Task: estimate the r2SCAN result for BaAg2O2 in I41/amd.
Answer: density 6.901 g/cm³, average nearest-neighbour interatomic distance 2.178 Å, lattice parameter along the a axis 5.856 Å, unit-cell edge length c 10.81 Å and mean Ag–neighbor distance (2 nearest neighbors) 2.077 Å

Task: estimate the r2SCAN result for CdHg3Mg2O6 in P1.
Answer: density 7.763 g/cm³, average nearest-neighbour interatomic distance 2.054 Å, lattice parameter along the a axis 5.570 Å, unit cell dimension b 6.161 Å, unit-cell edge length c 6.170 Å and mean Hg–neighbor distance (4 nearest neighbors) 2.284 Å

Q: What does r2SCAN give for Nb4Pd3PtGe4 in Pm?
A: The density is 10.24 g/cm³, the average nearest-neighbour interatomic distance is 2.542 Å, the lattice parameter along the a axis is 6.546 Å, the unit cell dimension b is 3.832 Å, the unit-cell edge length c is 7.605 Å and the cell angle beta (conventional cell) is 90.37 °.

Task: estimate the HSE06 result for SrCaMg4O6 in C2.
Answer: density 3.849 g/cm³, average nearest-neighbour interatomic distance 2.106 Å, lattice parameter along the a axis 5.486 Å, unit cell dimension b 9.754 Å, unit-cell edge length c 5.440 Å and cell angle beta (conventional cell) 107.9 °

Task: estimate the HSE06 result for YTaO4 in I41/amd.
Answer: density 6.326 g/cm³, average nearest-neighbour interatomic distance 1.915 Å, lattice parameter along the a axis 7.246 Å, unit-cell edge length c 6.676 Å and mean Ta–neighbor distance (4 nearest neighbors) 1.843 Å
In the lab, YTaO4 (phase not stated) shows a density of 7.5 g/cm³ (Nb-activated phosphor).

Q: What does HSE06 give for Sr2Sn2SeS3 in Cm?
A: The density is 4.429 g/cm³, the average nearest-neighbour interatomic distance is 2.743 Å, the lattice parameter along the a axis is 13.50 Å, the unit cell dimension b is 5.994 Å, the unit-cell edge length c is 6.032 Å and the cell angle beta (conventional cell) is 115.5 °.

Q: What does HSE06 give for FrK2AgAu2Bi2 in C2/m?
A: The density is 7.254 g/cm³, the average nearest-neighbour interatomic distance is 3.151 Å, the lattice parameter along the a axis is 11.05 Å, the unit cell dimension b is 6.599 Å, the unit-cell edge length c is 8.430 Å and the cell angle beta (conventional cell) is 114.6 °.

Task: estimate the PBEsol result for Ca3LaPt2Si2 in Pm.
Answer: density 6.099 g/cm³, average nearest-neighbour interatomic distance 2.693 Å, lattice parameter along the a axis 5.595 Å, unit cell dimension b 4.306 Å, unit-cell edge length c 8.263 Å and cell angle beta (conventional cell) 105.3 °

Task: estimate the r2SCAN result for Sn4Ge3C in Cm.
Answer: density 5.809 g/cm³, average nearest-neighbour interatomic distance 2.336 Å, lattice parameter along the a axis 13.65 Å, unit cell dimension b 4.132 Å, unit-cell edge length c 7.238 Å and cell angle beta (conventional cell) 99.29 °

Q: What does HSE06 give for Y2SeSTe in Imm2?
A: The density is 4.440 g/cm³, the average nearest-neighbour interatomic distance is 2.818 Å, the mean Se–neighbor distance (4 nearest neighbors) is 2.808 Å and the mean S–neighbor distance (4 nearest neighbors) is 2.767 Å.

Q: What does HSE06 give for CaGa2AsPO7 in R3?
A: The density is 3.640 g/cm³, the average nearest-neighbour interatomic distance is 1.777 Å, the lattice parameter along the a axis is 5.119 Å, the unit-cell edge length c is 23.96 Å, the mean As–neighbor distance (3 nearest neighbors) is 1.788 Å and the mean P–neighbor distance (3 nearest neighbors) is 1.629 Å.

Task: estimate the r2SCAN result for NbV7Pd in Imm2.
Answer: density 7.355 g/cm³, average nearest-neighbour interatomic distance 2.556 Å, lattice parameter along the a axis 3.078 Å, unit cell dimension b 9.033 Å, unit-cell edge length c 9.030 Å and mean Nb–neighbor distance (8 nearest neighbors) 2.691 Å